DFT results

* hexagonal Hf-Ir-Al compound Hf2Ir3Al (P63/mmc): DFT-r2SCAN calculated band gap including spin-orbit coupling 0.00 eV
* tetragonal niobium palladium antimonide (NbPd6Sb) (P4/mmm): DFT-r2SCAN calculated band gap including spin-orbit coupling 0.00 eV
* orthorhombic Ca-Rh-Au compound Ca8Rh2Au3 (Cmmm): DFT-r2SCAN calculated band gap including spin-orbit coupling 0.00 eV
* monoclinic tungsten phosphide (WP4) (C2/c): DFT-HSE06 calculated band gap including spin-orbit coupling 0.00 eV
* Sr2InSbP (P21/m): DFT-HSE06 calculated band gap including spin-orbit coupling 0.00 eV
* orthorhombic zinc indium tin sulfide (ZnInSnS4) (Imma): DFT-HSE06 calculated band gap including spin-orbit coupling 0.00 eV
* orthorhombic Pd-Au-Zn compound PdAu2Zn6 (Immm): DFT-r2SCAN calculated band gap including spin-orbit coupling 0.00 eV
* hexagonal Mo-Co-Ir compound Mo2Co3Ir3 (P-6m2): DFT-r2SCAN calculated band gap including spin-orbit coupling 0.00 eV
* tetragonal Sc5Ge2Sb (I4/mcm): DFT-r2SCAN calculated band gap including spin-orbit coupling 0.00 eV
* orthorhombic magnesium iridium phosphide (Mg2IrP) (Amm2): DFT-HSE06 calculated band gap including spin-orbit coupling 0.00 eV
* monoclinic hafnium zirconium oxide (Hf2ZrO) (Cc): DFT-r2SCAN calculated band gap including spin-orbit coupling 0.00 eV
* tetragonal La-Pd-Pt-Al compound La2Pd3PtAl4 (P-4m2): DFT-r2SCAN calculated band gap including spin-orbit coupling 0.00 eV